First-principles data

compound	system	functional	remark	result
monoclinic hafnium dioxide	complex formed by Sn incorporated on the Hf sublattice and Cu at an interstitial site, charge 0, spin 1/2, about C1 symmetry, nucleus: O with 1 Sn at 2.15 Å and 3 Hf at 2.15 to 2.23 Å, 2.15 Å from the atom with the most spin	DFT-HSE06	this charge is never the stable one	¹⁷O hyperfine coupling (A_xx + A_yy + A_zz)/3 -43.6 MHz; ¹⁷O anisotropic HFCC A_aniso (A∥ = A_iso + 2A_aniso) -8.17 MHz; nuclear quadrupole coupling constant of ¹⁷O -1.50 MHz; asymmetry parameter η 0.46; ∫(ρ↑ − ρ↓) dV over the atom's Voronoi cell 0.057 electrons; PAW-sphere s spin population of the atom 0.005 electrons
(101)-oriented α-cristobalite SiO₂ with surface concentrations of 2.4 × 10¹⁴ OSi(CH3)3/cm² and 2.4 × 10¹⁴ OH/cm²	S atom (in Cl2OS; bonded to O and 2 Cl, and to C of the surface) of reacted SOCl2 (turned into CH3Cl2OS (with CH3 from the slab, on Si)), coverage 0.61 × 10¹⁴ cm⁻²	PBEsol ΔSCF on r2SCAN+rVV10 geometries	not checked against measurements; one of several forms of this termination; other products may be lower; less sure, as electrons probably drifted into a level that the hole pulls down	S 2p3/2 XPS peak shift on the binding-energy scale (zero at S bonded to O and 2 Cl in gas-phase SOCl₂) -2.68 eV
Mo(CH₂CHCHCH₂)₂ + H₂O → MoH(CH₂CHCHCH₂)₂(OH) (gas phase, oxidative addition)	-	ωB97M-V//ωB97X-D3(BJ)	this method missed its lab check on activation energies	enthalpy of activation at 298 K (singlet pathway, from separated reactants) 62.3 kJ/mol
Ge(111) whose top-layer Ge atoms each carry one H	etch step (*Ge)SiF3 + F(g) → *Ge• + SiF4(g) (F• breaking the last Si-Ge back bond, from the Si side), 1.25 nm² surface cell	HSE06-D3(BJ)//r2SCAN+rVV10	not checked against measurements; its electronic state is in doubt	E_rxn, isolated reactants to isolated products -3.44 eV; energy of the adsorbed product state with respect to the separated reactants -3.69 eV; E_des(product) 0.24 eV
amorphous InGaO_x (In/Ga = 1/2)	In atom (bonded to 6 O at 2.05 to 2.30 Å), sample 6, generated by quenching, no defect introduced	HSE06 on r2SCAN geometries	such values missed their lab check, which had only other elements; a learned potential made the glass	¹¹⁵In quadrupole coupling C_Q (eQV_zz/h) -210 MHz
a shorted capacitor of polar (Pca21) Hf0.5Zr0.5O2 (001) between Ti-ended TiN(111) electrodes	8 cation planes thick, ordered alloy, rock-salt TiN strained to fit the film, abrupt single-domain model, polarization counted from cubic fluorite, with Ta in place of the metal of the electrode's first plane at its top interface	LDA on r2SCAN+rVV10 geometries	not checked against measurements	ΔΦ_Bn (mean of top and bottom interfaces, up minus down polarization) 0.36 eV; up-polarity energy with respect to down polarity -0.10 J/m²
GaP (gallium(III) phosphide)	Li incorporated on the Ga sublattice, total magnetic moment 1 μB for q = -1 and 0 μB for q = -2	DFT-HSE06	-	total mass-weighted distortion ΔQ (-1/-2) 1.88 amu^½ Å; largest single-atom relaxation between charge states -1 and -2 0.15 Å
gaseous Se(SH)	name: (sulfanyl)selenium	G0W0@ωB97X-D3(BJ)//ωB97X-D3(BJ)	not checked against measurements	binding energy of occupied level 1 counted down from the HOMO, degenerate levels counted once 9.1 eV; binding energy of occupied level 2 counted down from the HOMO, degenerate levels counted once 9.3 eV; binding energy of occupied level 3 counted down from the HOMO, degenerate levels counted once 9.5 eV; binding energy of occupied level 4 counted down from the HOMO, degenerate levels counted once 11.0 eV; binding energy of occupied level 5 counted down from the HOMO, degenerate levels counted once 12.2 eV; binding energy of occupied level 6 counted down from the HOMO, degenerate levels counted once 12.5 eV